Calculated properties

Rb3InSb2 in Ibam; r2SCAN+rVV10; mean Bader charge (Rb) 0.73 e; mean Bader charge (In) 0.39 e; mean Bader charge (Sb) -1.29 e
VPd14Zn in P4/mmm; DFT (r2SCAN); mean Bader charge (V) 1.31 e; mean Bader charge (Pd) -0.14 e; mean Bader charge (Zn) 0.60 e
LaMg3Ir in P21/m; DFT (r2SCAN); mean Bader charge (La) 1.26 e; mean Bader charge (Mg) 0.72 e; mean Bader charge (Ir) -3.43 e
rhombohedral B6P in R-3m, #166; DFT (r2SCAN); mean Bader charge (B) 0.13 e; mean Bader charge (P) -0.79 e